O-vacancy defect near the interface of an amorphous Al₂O₃ film on amorphous InGa₃Zn₂O₈, 6.3 Å into the amorphous InGa3Zn2O8 from interface 1, at a site bonded to 1 Ga + 2 In + 1 Zn
functional: HISS
remark: one site in one model; the glass itself may hold the carrier; a lower structure may be missing; the same calculation in HSE06 missed its lab check
(+2/0) charge transition level above the VBM of amorphous InGa₃Zn₂O₈: 3.78 eV